Q: What does r2SCAN+rVV10 give for the reaction Ru(EtCp)2 → C14H17Ru* + H* (by C-H scission; Ru(EtCp)2 = bis(ethylcyclopentadienyl)ruthenium) at a full inhibitor layer of bis(dimethylamino)dimethylsilane (bound by SiMe2(NMe2)2 → SiC6H17N2* + ½ H2; 1.9 per nm²) on clean ruthenium (0001) surface (1.57 nm² supercell) (remark: an unconfirmed saddle; the inhibitors move aside, over an unknown barrier)?
A: The QTAIM charge of the reacting C atom at the transition state is -0.15 e and the QTAIM charge of the reacting H atom at the transition state is -0.04 e.